Fe₂BNS₂ in Pma2, No. 28
functional: DFT-PBEsol
largest site-resolved magnetic moment: 0.56 μ_B
magnetic polarization J: 0.00 T
spin polarization ratio at the Fermi energy (absolute value): 0.00 %
energy by which FM order is favored over the best competing order: -10 meV per magnetic atom

Hf-Au-In compound Hf$_{5}$Au$_{4}$In$_{3}$ in P-43m
functional: DFT-r2SCAN
largest site-resolved magnetic moment: 0.28 μ_B
magnetic polarization J: 0.04 T
spin polarization ratio at the Fermi energy (absolute value): 85 %

manganese palladium germanide MnPdGe$_{2}$ in P2$_{1}$/m
functional: DFT-r2SCAN
largest site-resolved magnetic moment: 3.14 μ_B
magnetic polarization J: 0.00 T
spin polarization ratio at the Fermi energy (absolute value): 0.00 %
energy by which FM order is favored over the best competing order: -82 meV per magnetic atom

potassium manganese arsenide KMn$_{4}$As$_{3}$ in P4/mmm
functional: r²SCAN+rVV10
largest site-resolved magnetic moment: 3.93 μ_B
magnetic polarization J: 0.00 T
energy by which FM order is favored over the best competing order: -387.7 meV per magnetic atom

niobium vanadium selenide NbVSe$_{6}$ in Pm
functional: r²SCAN+rVV10
largest site-resolved magnetic moment: 1.30 μ_B
magnetic polarization J: 0.00 T
spin polarization ratio at the Fermi energy (absolute value): 0.00 %
energy by which FM order is favored over the best competing order: -26 meV per magnetic atom

barium chromium telluride BaCr$_{2}$Te$_{4}$ in Pnma
functional: r²SCAN+rVV10
largest site-resolved magnetic moment: 3.22 μ_B
magnetic polarization J: 0.00 T
energy by which FM order is favored over the best competing order: -4 meV per magnetic atom

V$_{4}$O$_{4}$(PO$_{4}$)F in P4/n
functional: r²SCAN+U
largest site-resolved magnetic moment: 1.46 μ_B
magnetic polarization J: 0.00 T
energy by which FM order is favored over the best competing order: -23 meV per magnetic atom

Sr$_{7}$LaTi$_{2}$V$_{6}$O$_{24}$ in P4mm
functional: DFT-r2SCAN
remark: the magnetic order is undecided
largest site-resolved magnetic moment: 0.95 μ_B
magnetic polarization J: 0.00 T
spin polarization ratio at the Fermi energy (absolute value): 0.00 %
energy by which FM order is favored over the best competing order: -2 meV per magnetic atom

Ni$_{2}$FeGaMo$_{2}$O$_{8}$ in Pmma
functional: r²SCAN+U
largest site-resolved magnetic moment: 3.74 μ_B
magnetic polarization J: 0.00 T
energy by which FM order is favored over the best competing order: -160 meV per magnetic atom

CuMgMnPtSe$_{4}$ in R3m
functional: r²SCAN+rVV10
remark: the magnetic order is undecided
largest site-resolved magnetic moment: 4.32 μ_B
magnetic polarization J: 0.00 T
spin polarization ratio at the Fermi energy (absolute value): 0.00 %
energy by which FM order is favored over the best competing order: -1 meV per magnetic atom

Zr-Mn-Au compound ZrMnAu$_{2}$ in C2/m
functional: DFT-r2SCAN
largest site-resolved magnetic moment: 3.86 μ_B
magnetic polarization J: 0.00 T
spin polarization ratio at the Fermi energy (absolute value): 0.00 %
energy by which FM order is favored over the best competing order: -183 meV per magnetic atom

barium lanthanum manganese oxide BaLa$_{2}$MnO$_{6}$ in F-43m
functional: r²SCAN+U
largest site-resolved magnetic moment: 2.60 μ_B
magnetic polarization J: 0.00 T
energy by which FM order is favored over the best competing order: -7 meV per magnetic atom